Calculated properties

r²SCAN+rVV10 predicts that the reaction Ta-O + NH3 → Ta-NH2 + H-O of one molecule with one Ta-O bond in Ta2O5 (amorphous) (for one 2.04 Å Ta–O bond chosen for its low-energy transition state, attacked Ta coordinated by 6 O, leaving O by 2 Ta, Ta–O–Ta angle 159°) (remark: a learned potential made the glass) has a calculated zone-centre energy gap of the cell prior to the molecule's arrival of 3.66 eV and a calculated reactant-state energy gap of the cell at the Gamma point (molecule alongside) of 3.78 eV.
scalar-relativistic r²SCAN gives an isolated pair of neutral Xe and Bi atoms (lowest electronic state found) an ε_HOMO(R = 2.6 Å) of -3.70 eV, an ε_HOMO(R = 2.8 Å) of -3.74 eV, an ε_HOMO(R = 3 Å) of -4.23 eV, an ε_HOMO(R = 3.25 Å) of -4.71 eV, an ε_HOMO(R = 3.5 Å) of -5.04 eV and an ε_HOMO(R = 3.75 Å) of -5.25 eV.
DD-RSH-CAM predicts that a Ti-on-Zn substitution in zinc-blende ZnSe (remark: a charge may not be stable; this method missed its lab check) has a most positive stable charge state of 2 e.
HSE06 gives polar orthorhombic (space group No. 29) Hf0.5Zr0.5O2 with Si on 3.12% of cation sites and uncompensated V_O on 1.56% of the O sublattice (no applied stress, one SQS realization with cell contents Zr16Hf15SiO63) (remark: not checked against measurements) a calculated energy band gap (counting any defect levels) of 3.00 eV.
RPBE//rev-vdW-DF2 predicts that the reaction CH3N(CH)CH2* → CH3N(CH)CH* + H* on Ir(111) (remark: not checked against measurements) has a reaction energy relative to isolated adsorbed species, without coadsorbate interactions of -0.36 eV.
ωB97M-V//ωB97X-D3(BJ) gives gaseous Ge(OH)(acac) (name: (acetylacetonato)(hydroxo)germanium) (remark: not checked against measurements) a first vertical ionization energy of 8.83 eV, an adiabatic ionisation energy of 8.05 eV, a vertical electron affinity of 0.02 eV, an EA_adiab of 0.60 eV and an anion VDE of 1.03 eV.
a collision-limit estimate on ωB97M-V//PBE0-D3(BJ) gives the gas-phase reaction ScCp2(NEtMe) → ScCp2 + NEtMe (remark: not checked against measurements; unsure, as CCSD(T) disagrees) a common logarithm of an upper bound on the high-pressure-limit rate constant in s⁻¹ at 200 °C of -12.7, a common logarithm of an upper bound on the high-pressure-limit rate constant in s⁻¹ at 300 °C of -6.9 and a common logarithm of an upper bound on the high-pressure-limit rate constant in s⁻¹ at 400 °C of -2.8.
PBE0-D4//rev-vdW-DF2 predicts that solid Ir(C6H10)(C5H5) (C6H10 has SMILES C=C(C)C(=C)C) (molecular crystal, SG P21/c, 4 f.u./primitive cell, hypothetical packing modeled on the Co analog) (remark: the same calculation in rev-vdW-DF2 missed its lab check on differences between like compounds; melting and decomposition are ignored; this method overstates metal-organics' vapor pressures, on average over tenfold) has a decadic logarithm of the saturation pressure p_sat in Pa at 25 °C of 1.2, a decadic logarithm of the saturation pressure p_sat in Pa at 75 °C of 3.2, a decadic logarithm of the saturation pressure p_sat in Pa at 125 °C of 4.7 and a sublimation temperature at 1 Torr vapor pressure of 319 K.
LAK on r²SCAN geometries gives an O atom (bonded to 2 Ga and 1 Zn; 3.91 Å from the defect) at an O vacancy (charge +2; the missing O was bonded to 1 Ga and 3 Zn; nearest metals Zn at 2.1 Å, Zn at 2.6 Å, Zn at 2.7 Å, Ga at 2.9 Å and In at 3.5 Å) in a-InGaZnO4 (remark: such values missed their lab check; a learned potential made the glass) a ¹⁷O QCC (C_Q) of 3.41 MHz.
LAK on r²SCAN geometries gives an O atom (bonded to 2 In, 1 Ga and 1 Zn; to 2 In and 1 Ga without the defect; 3.91 Å from the defect) at an O vacancy (charge +2; the missing O was bonded to 3 In and 1 Zn; nearest metals In at 2.2 Å, In at 2.6 Å, Zn at 2.7 Å, In at 2.7 Å and In at 3.3 Å) in a-In–Ga–Zn–O with cation ratio In:Ga:Zn = 2:1:1 (remark: such values missed their lab check; a learned potential made the glass; includes a lasting rearrangement of the glass) a ¹⁷O QCC (C_Q) of 4.21 MHz.
RPBE ΔSCF on r²SCAN+rVV10 geometries gives a surface Al atom (bonded to 6 Ru and Al, and to N of the adsorbate; level with the adsorbate-free surface's top heavy atom) beside reacted NF3 (split into N (on Al and Ru) and 3 × F (on Al and Ru)) on clean (110)-oriented RuAl surface (at a coverage of 1.00/nm²) (remark: its lab check passed, but had no case like this; other products may be lower) an Al 2p3/2 core-level shift with respect to the substrate line of 0.59 eV.
r²SCAN+rVV10 gives CO2 adsorption on Ge(100)-2×1 with a single Cl on each atom of every dimer (coverage 0.78 × 10¹⁴ cm⁻², molecular state) a shortest nonbonded O···Ge distance between adsorbate O and surface Ge of 3.10 Å and a largest C-O bond length change, adsorbed minus free molecule of 0.008 Å.
RPBE predicts that a Re-vacancy complex in hexagonal close-packed elemental ruthenium (in the most stable geometry along its diffusion pathway) (remark: a rival form or path lies close; the same calculation in PBEsol missed its lab check) has a relaxation volume of -3.0 Å³.
r2SCAN predicts that an O atom (neighbours Zn at 1.98 Å (which has 4 O), Zn at 2.02 Å (4 O), In at 2.18 Å (6 O), In at 2.23 Å (6 O); 3.78 Å from the defect) at an O vacancy holding one H (charge +1; as H on metal; the missing O was bonded to 4 Zn; nearest metals Zn at 1.9 Å, Zn at 2.0 Å, Zn at 2.0 Å, Zn at 2.8 Å and Zn at 3.1 Å) in amorphous indium-zinc oxide (1:5 In:Zn) (remark: not checked against measurements; a learned potential made the glass; without the cell's charged background, about 0.2 eV higher per unit of positive charge; with the core hole its sign may differ) has an initial-state ΔBE(O 1s) vs. the O mean in the defect-free film of 0.02 eV and an initial-state ΔBE(O 1s) vs. the same atom without the defect of -0.29 eV.
HSE06 predicts that oxygen interstitial (O_i) in amorphous In-Ga oxide with In:Ga = 1:1 (remark: a learned potential made the glass; not checked against measurements, and a related check on crystals missed) has a standard deviation of the ε(0/-2) transition level across defect sites of 0.18 eV and a standard deviation over sites of the (0/-2) transition level above the valence band maximum of 0.19 eV.
HSE06 gives an As-on-La substitution in hexagonal lanthanum(III) oxide [P-3m1, #164] (Δμi = 0 for all elements, relative to the elemental phases) (remark: a hybrid suits this metal reservoir poorly; not checked against measurements) a ΔHf (EF = E_VBM + Eg/2) of 6.13 eV, an energetically most favorable charge state, Fermi level halfway between VBM and CBM of 0.00 e, a formation energy (charge +2, Fermi level at VBM) of 1.29 eV and a formation energy (charge 0, Fermi level at VBM) of 6.13 eV.
PBE0-D3(BJ)//ωB97X-D3(BJ) gives the gas-phase dissociative electron attachment e⁻ + Zn(tBu)2 → Zn(tBu)⁻ + tBu (remark: not checked against measurements) a thermochemical threshold at 0 K of 1.37 eV.
transition-state theory on r²SCAN+rVV10 (no better than guessing on published processes) gives the initial uptake of MoCl5 after the inhibitor acetone (100 Pa; a layer with a one-molecule gap in each cell wherever it stays) on clean Mo(110) compared with amorphous SiO2 with an OH density of 4.1 nm⁻² (P_prec = 10 Pa) (remark: this method missed its lab check on sticking probabilities; first steps on ideal surfaces, not a film's selectivity; one patch of a glass that a learned potential made; the slab has a lower form; this approach missed its lab check on selectivity; uptake on Mo(110) is rough; uptake on SiO2 may be too low) a log10 uptake rate on Mo(110) minus log10 uptake rate on SiO2 at 250 °C of 1.0, a log10 uptake rate on Mo(110) minus log10 uptake rate on SiO2 at 400 °C of 1.8 and a log10 uptake rate on Mo(110) minus log10 uptake rate on SiO2 at 550 °C of 2.2.
r²SCAN-D4//PBE0-D3(BJ) gives the gas-phase reaction CH3CH(CH3)NCHCH3 → CH3CHCH2 + CH3CHNH (remark: not checked against measurements) a reaction enthalpy at 298 K of 94.7 kJ/mol.
ωB97M-V//ωB97X-D3(BJ) predicts that gaseous IrF2(NH2)⁻ (anion of: amidodifluoroiridium) has a spin multiplicity of the ground state of 2.
HSE06+D3(BJ) predicts that S on O's site near the interface of amorphous Al2O3 on monolayer MoS2 (1.0 Å into the amorphous Al2O3 from interface 1, at a site bonded to 3 Al) (remark: one site in one model) has a net spin moment, q = +1 of 1 μ_B, a nearest-neighbour distance of the S atom (S–Al), q = +1 of 2.292 Å, an intrinsic atomic orbital charge, S atom, q = +1 of -0.25 e and a peak single-atom spin from Hirshfeld population analysis, on S, in the +1 charge state of 0.47 μ_B.
r2SCAN gives cubic boron nitride (BN) [F-43m, #216] (tensile axis ∥ [100], all other σij = 0) (remark: past the first instability in r2SCAN) a stored elastic energy at 27.5% elongation of 914.6 meV per atom, a stored elastic energy at 30% elongation of 1066.8 meV per atom, a stored elastic energy at 32.5% elongation of 1226.1 meV per atom, a stored elastic energy at 35% elongation of 1391.5 meV per atom, a stored elastic energy at 37.5% elongation of 1561.8 meV per atom and a stored elastic energy at 40% elongation of 1736.2 meV per atom.
HSE06 gives Ru in an interstitial position in wurtzite aluminium nitride [P63mc, #186] (Δμi = 0 for all elements, relative to the elemental phases) (remark: a lower state may be missing; a hybrid suits this metal reservoir poorly; not checked against measurements) a formation energy (charge -1, Fermi level at VBM) of 13.04 eV.
r²SCAN on r²SCAN+rVV10 geometries predicts that the reaction Si-O + CH3OH → Si-OCH3 + H-O of one molecule with one Si-O bond in organosilicate glass (SiCOH) with two methyl groups to three Si (modelled as Si27C18O45H54) (at one 1.62 Å bond picked as typical, with the attacked Si bonded to 3 O and 1 C, and the leaving O to 2 Si at an angle of 150° to the bond) (remark: the same calculation in r2SCAN+rVV10 missed its lab check on reaction energies; the glass is a bond-switching model) has an overall reaction energy from the free gas molecule and guest-free glass to the product (negative if downhill) of 0.48 eV.
HSE06 on r²SCAN+rVV10 geometries gives a cell of 16 MgO formula units in the NaCl structure with 2 Be substituting for Mg (one quasi-random supercell, film orientation: (001), lattice clamped to: VN, film space group: P1) (remark: not checked against measurements) a calculated energy band gap of 6.67 eV.
HSE06 on r²SCAN+rVV10 geometries predicts that wurtzite GaN doped with 8.33% B on the cation sites (ε = -3% (biaxial), (0001) film, Ga44B4N48 SQS supercell, collective wurtzite-to-wurtzite inversion via the layered-hexagonal geometry) has a calculated energy band gap (at the transition state) of 3.03 eV.
r²SCAN+rVV10 predicts that a monolayer of HfS2 atop a polar Ga2S3 monolayer isostructural with α-In2Se3 (1×1 polar layer strained to the 1×1 HfS2 lattice, with its polarization and tetrahedrally coordinated side toward the overlayer) (remark: not checked against measurements) has an E_VBM(HfS2) − E_VBM(polar layer) of -1.054 eV, a vacuum-aligned VBM of HfS2 (vacuum taken below the polar layer) of -8.272 eV and an energy of the HfS2 conduction band bottom minus the vacuum energy under the polar layer of -6.666 eV.
transition-state theory with Eckart tunneling on ωB97M-V//ωB97X-D3(BJ) predicts that the gas-phase reaction CH3CH2SH + Si(NH2)4 → NH3 + Si(NH2)3(SCH2CH3) (second reactant: a molecular model of an amino group; surface modeled: silicon nitride) (remark: not checked against measurements; part of the path wasn't followed, so the barrier may be higher) has a log10 k at 100 °C (high-pressure limit, k in cm³ molecule⁻¹ s⁻¹) of -26.4, a log10 k at 200 °C (high-pressure limit, k in cm³ molecule⁻¹ s⁻¹) of -24.0, a log10 k at 300 °C (high-pressure limit, k in cm³ molecule⁻¹ s⁻¹) of -22.4 and a log10 k at 400 °C (high-pressure limit, k in cm³ molecule⁻¹ s⁻¹) of -21.3.
optB88-vdW//rev-vdW-DF2 gives the reaction RhCl* → Rh* + Cl* on Rh(211) precovered with 23.4 Si per nm² (1.07 nm² cell) (remark: the same calculation in rev-vdW-DF2 missed its lab check on clean surfaces' barriers; the layer has a lower arrangement that the search missed; the surface itself rearranges; the layer rearranges into a lower form than its reference; only an estimate, as no saddle converged; a reactant or product has no intact minimum; the top lies below the separated reactants or products) an ETS(covered) − ETS(clean), both relative to the gas phase of -2.10 eV.
ωB97M-V//r²SCAN+rVV10 gives the reaction N-H* + HfCpCl3 → N-Hf(C5H5)Cl2* + HCl (HfCpCl3 = trichloro(cyclopentadienyl)hafnium) at a full inhibitor layer of acetylacetone (enol) (bound by Hacac + NH2* → C5H7O2* + NH3; 3.4 per nm²) on amorphous Si3N4 with 4.3 NH2 and 4.3 NH per nm² (1.16 nm² cell) (remark: not checked against measurements; from a constrained structure, not a true saddle; its edge-sharing tetrahedra may be unusually reactive; one patch of a glass that a learned potential made; the slab has a lower form) a TS energy relative to separated reactants of 4.89 eV, a barrier height measured from the adsorbed state of 6.06 eV and a ΔE‡ shift of the TS level by the inhibitor (inhibited − uninhibited, best site on each) of 5.60 eV.
r²SCAN+rVV10 gives the band of the bend of OH bonded to two Hf (the higher in wavenumber of 2 such; 3 modes per cell) at the reacting site before the step O-H* + HfI4 → O-HfI3* + HI on hydroxylated (-111) surface of monoclinic HfO2 with 2.3 terminal OH/nm² and 2.3 bridging OH/nm² (1.3 nm² per periodic cell) (remark: not checked against measurements) an infrared band strength per cell for out-of-plane polarisation of 1.3 km/mol.
a collision-limit estimate on CCSD(T)//PBE0-D3(BJ) predicts that the gas-phase reaction Zr(vinyl)(OMe)3 → Zr(OMe)3 + vinyl (remark: not checked against measurements) has a common logarithm of an upper bound on the high-pressure-limit rate constant in s⁻¹ at 200 °C of -17.3, a common logarithm of an upper bound on the high-pressure-limit rate constant in s⁻¹ at 300 °C of -10.8 and a common logarithm of an upper bound on the high-pressure-limit rate constant in s⁻¹ at 400 °C of -6.3.